[HLE17] Ba3Fe2GeO9 [#164]: net moment = 0.58 μB per atom
[LDA] NbCo2Sb [#225]: net moment = 0.00 μB per atom